{"compound": "ordered Ge0.75Si0.25", "space_group": "P-6m2", "system": "neutral interstitial H atom, 32-atom simulation cell, Si-rich chemical potentials", "method": "DFT (r2SCAN)", "E_f [eV]": 1.67}
{"compound": "PtCdSb3", "space_group": "I4mm", "system": "sheet, 1 layer", "method": "DFT-PBE", "remark": "doubtful", "E_vac − EF [eV]": 4.35}
{"compound": "Al2NAs", "space_group": "P3m1", "method": "SCAN", "electronic density of states near the Fermi level (within about 0.4 eV) [states/eV per atom]": 0.075}
{"compound": "ordered Ge1.5Si1.5N4", "space_group": "C2", "method": "MACE-MPA-0 (machine-learned potential)", "shear modulus (VRH average) [GPa]": 116.8, "Young's modulus E in the Hill approximation [GPa]": 295.6, "Voigt-Reuss-Hill Poisson ratio ν_VRH": 0.266, "Vickers hardness (empirical model) [GPa]": 17.63}